{"formula": "monoclinic GeO4Sr2", "sg": "P21/c", "case": "Se incorporated on the O sublattice (SeO) (site 1 of 4), substituted fraction x = 1/16", "xc": "hybrid DFT (HSE06)", "calculated maximum bandgap in the neighbourhood of the Fermi energy [eV]": 4.535, "calculated E_gap (HOMO-LUMO) [eV]": 4.535}
{"formula": "trigonal NbTa2(10-10) surface", "sg": "P-3m1", "case": "thickness t = 4.0 Å", "xc": "LDA (VWN)", "remark": "doubtful: it includes the strain energy of another functional's geometry", "specific surface energy [J/m^2]": 2.99}
{"formula": "tetragonal Co2Hf2In(100) surface", "sg": "P4/mbm", "case": "thickness t = 10.6 Å", "xc": "r²SCAN+rVV10", "specific surface energy [J/m^2]": 2.19}
{"formula": "La3Al3Si", "sg": "Imm2", "case": "(010) surface, 4.4 Å film", "xc": "hybrid DFT (HSE06)", "WF [eV]": 3.08}
{"formula": "orthorhombic Pt5Ti(100) surface", "sg": "Cmmm", "case": "thickness t = 5.8 Å", "xc": "HISS", "density of states within about 0.2 eV of the Fermi energy [states/eV per atom]": 0.402}
{"formula": "tetragonal PbTe2", "sg": "I4/mcm", "xc": "mBEEF", "density of states within about 0.4 eV of the Fermi energy [states/eV per atom]": 0.123}
{"formula": "tetragonal Si3Y", "sg": "I4/mmm", "case": "Hf incorporated on the Y sublattice (HfY) (site 1 of 2), 25% Hf-doped", "xc": "DFT (LDA)", "density of states within about 0.4 eV of the Fermi energy [states/eV per atom]": 0.411}
{"formula": "tetragonal SiZr2", "sg": "I4/mcm", "case": "Nb incorporated on the Si sublattice (NbSi), substituted fraction x = 1/8", "xc": "optB86b-vdW", "remark": "doubtful: it includes the strain energy of another functional's geometry", "substitutional energy [eV]": 3.41}
{"formula": "tetragonal AgAlMg6", "sg": "I4/mmm", "xc": "SG4", "density of states within about 0.2 eV of the Fermi energy [states/eV per atom]": 0.358}
{"formula": "WO3", "sg": "Pm-3m", "xc": "PET-OMAD-S (machine-learned potential)", "bulk modulus B [GPa]": 234, "measured": "WO3 (P21/c): bulk modulus = 27 GPa"}
{"formula": "hexagonal CeNiZn", "sg": "P-62m", "case": "neutral Ni vacancy defect (VNi) (6-fold site), 27 atoms per supercell", "xc": "DFT (r2SCAN)", "mean outward NN displacement Δr around the defect [angstrom]": -0.091, "largest displacement magnitude among host-lattice atoms [angstrom]": 0.125}
{"formula": "tetragonal CuRhTi6(100) surface", "sg": "I4/mmm", "case": "thickness t = 6.4 Å", "xc": "DFT (LDA)", "remark": "doubtful: it includes the strain energy of another functional's geometry", "specific surface energy [J/m^2]": 2.31}
{"formula": "monoclinic Cd4S5TeZn2", "sg": "Cm", "case": "neutral Cd vacancy defect (VCd) (site 2 of 4), 24 atoms per supercell", "xc": "DFT (r2SCAN)", "mean outward NN displacement Δr around the defect [angstrom]": -0.016, "largest displacement magnitude among host-lattice atoms [angstrom]": 0.170}
{"formula": "trigonal BaO6PtTe", "sg": "P312", "xc": "optPBE-vdW", "electron band mass [m₀]": 1.40}
{"formula": "triclinic Ag3Hg2LiSe8Si2", "sg": "P1", "xc": "DFT (r2SCAN)", "remark": "doubtful: it includes the strain energy of another functional's geometry", "energy of mixing ΔE_mix (reference states: Li2HgSiSe4 and Ag2HgSiSe4, both in space group Pmn21) [meV per atom]": -0.060}
{"formula": "monoclinic AlO4Ru", "sg": "P21/c", "case": "S incorporated on the O sublattice (SO) (next to 2 Al and 1 Ru), substituted fraction x = 1/24", "xc": "DFT (r2SCAN)", "remark": "doubtful: the cells may be in different spin or electronic states, so their differences needn't come from the stated change", "density of states within about 0.4 eV of the Fermi energy [states/eV per atom]": 0.219, "spin polarization P close to the Fermi level [%]": -16.14, "M_tot per cell [μB]": 6.019, "highest spin moment of any atom [μB]": 1.617}
{"formula": "hexagonal PbS(11-20) surface", "sg": "P63/mmc", "case": "thickness t = 4.1 Å", "xc": "hybrid DFT (HSE06)", "CBM depth below vacuum [eV]": 3.11, "measured": "PbS (Fm-3m): electron affinity = 4.6 eV (300 K)"}
{"formula": "Bi2S2Se", "sg": "R-3m", "xc": "DFT (LDA)", "calculated direct band gap [eV]": 0.362}
{"formula": "L12 Rh3Ta(111) surface", "case": "thickness t = 11.1 Å", "xc": "DFT-PBEsol", "calculated bandgap [eV]": 0.00}
{"formula": "orthorhombic Cu2InSn(001) surface", "sg": "Pmmn", "case": "thickness t = 21.3 Å", "xc": "DFT-PBEsol", "specific surface energy [J/m^2]": 0.97}
{"formula": "tetragonal BiPd5Zn", "sg": "P4/mmm", "case": "P incorporated on the Bi sublattice (PBi), substituted fraction x = 1/4", "xc": "DFT (r2SCAN)", "density of states within about 0.4 eV of the Fermi energy [states/eV per atom]": 0.475}
{"formula": "Ni(110) surface", "case": "thickness t = 3.7 Å", "xc": "DFT-PBEsol", "specific surface energy [J/m^2]": 2.67, "measured": "Ni (Fm-3m): mean surface energy = 2.28 J/m² (solid-vapor surface)"}
{"formula": "alpha-FSY", "case": "As incorporated on the S sublattice (AsS), substituted fraction x = 1/8", "xc": "DFT (LDA)", "remark": "doubtful: it includes the strain energy of another functional's geometry", "substitutional energy [eV]": 3.67}
{"formula": "Ti5Si3", "sg": "P63/mcm", "case": "Al substituting for Si, 1 in 18", "xc": "PET-MAD-S 1.6 (machine-learned potential)", "substitutional energy [eV]": 1.43}